DFT results

Formula, Space group, Case, Theory, Remark, Specific surface energy [J/m²], lab value
Ag₂AsSe₃, "Imm2, orthorhombic", (100) surface, r²SCAN, -, 0.2, -
pyrochlore Lu₂Ti₂O₇, -, (110) surface, r²SCAN, -, 1.3, -
Gd₇Ni₂Te₂, "Imm2, orthorhombic", (010) surface, r²SCAN, -, 0.8, -
Sr₃P₁₄, "P2₁/c, monoclinic", (011) surface, r²SCAN, -, 0.3, -
NdHf₂N₃, "P3̄m1, trigonal", (101̄3) surface, r²SCAN, -, 1.6, -
rock salt InP, "Fm3̄m, cubic", (311) surface, r²SCAN, perhaps lowered by a distortion, 0.5, "InP (F-43m): surface energy 0.86 J/m² (single crystal, (110) face, indentation bend fracture)"
Zr₃ON, "C2/m, monoclinic", (131) surface, r²SCAN, -, 1.5, -
Sc2Ni2Zn, P4/mbm, "(221) surface, no spin", r²SCAN, -, 1.5, -
Cu₄Au₅, "I4/mmm, tetragonal", (110) surface, r²SCAN, -, 1.1, -
FeAu₄, "I4/m, tetragonal", (121) surface, r²SCAN, -, 1.0, -
BaAuZn₂Ge, "I4mm, tetragonal", (103) surface, r²SCAN, -, 0.7, -
Y₄NiS₃, "R3̄m, rhombohedral", (011̄5) surface, r²SCAN, -, 0.9, -
PaVO5, Pbcm, (110) surface, r²SCAN, -, 1.0, -
SrSb3O6, R-3, (10-11) surface, PBEsol, perhaps lowered by a distortion, 0.2, -
Bi₃InTe₄, "Pm, monoclinic", (001) surface, r²SCAN+rVV10, -, 0.1, -
In₅GeSb₃Te, "P1, triclinic", (111) surface, r²SCAN+rVV10, -, 0.6, -